Crystal & Symmetry & Case & Functional & Remark & Result \\
\hline
(001) Ca$_2$NiO$_4$ surface & I4/mmm, #139 & terminated by O over Ca & r2SCAN & - & tensile surface stress averaged over directions 1.9 N/m \\
ordered Ba$_{0.5}$Sr$_{0.5}$ZnOSe & P3m1, #156 & Li substituting for Sr, in the growth regime where the defect forms most readily & r2SCAN with HSE06 band edges & further charges may be stable & formation energy with Fermi level at valence band top (charge +1) 2.92 eV; formation energy with Fermi level at valence band top (charge 0) 2.05 eV; formation energy with Fermi level at valence band top (charge -1) 2.82 eV \\